DFT results

At the r²SCAN+rVV10 + transition-state theory with a kT/h prefactor level, a Ge dangling bond (backed by two Ge and one O) near the interface of GeO2 on Ge(001) (0.9 Å into the Ge from interface 1, total charge 0, reaction: Ge-H + NH3 → Ge-NH2 + H2) (remark: one path at one site in one model; the bonds that change differ from those named; an end point may not be fully relaxed; may include a change elsewhere in the stack; more than one step, with one saddle converged; not checked against measurements) shows a common logarithm of the zero-point-corrected back-reaction rate in s⁻¹ at 125 °C of -11.1 and a common logarithm of the zero-point-corrected back-reaction rate in s⁻¹ at 400 °C of -1.0.